DFT results

Compound & Space group & Case & Functional & Remark & Result \\
\hline
MoSeTe & P$\bar{6}$m2 & -2% (0001) biaxial strain & GW (G0W0 from PBE) & doubtful & theoretical minimum direct energy gap 1.099 eV \\
lead tin arsenide PbSnAs$_2$ & R3m & - & LDA & doubtful: it includes the strain energy of another functional's geometry & formation enthalpy 0.1 eV atom⁻¹ \\